DFT results

(001) surface of aminated monoclinic HfO2 with bridge-bonded NH2 (3.8 nm⁻²) and bridge-bonded OH (3.8 nm⁻²), recoil ejection of Hf(NH2) from the surface, kick along the outward normal to the group Hf(NH2) as a whole with ligands that it shared with its neighbours, which has 5 Hf-O and 1 N-Hf bonds to the surface and whose Hf lies 2.15 Å below the highest atom, 1.06 nm² cell at 0 K, one trajectory after a recoil of 14.65 eV, the departing fragment being the kicked atoms with any ligands that hung on them, less any that have broken away | r2SCAN molecular dynamics (remark: may be off, as the trajectory didn't conserve energy well) | kinetic energy of the leaving fragment in the normal direction, t = 14.8 fs: 12.34 eV | kinetic energy of the leaving fragment in the normal direction, t = 29.8 fs: 9.66 eV | kinetic energy of the leaving fragment in the normal direction, t = 46.3 fs: 7.39 eV | kinetic energy of the leaving fragment in the normal direction, t = 65.8 fs: 5.17 eV | kinetic energy of the leaving fragment in the normal direction, t = 92.8 fs: 2.53 eV | kinetic energy of the leaving fragment in the normal direction, t = 128.8 fs: 1.37 eV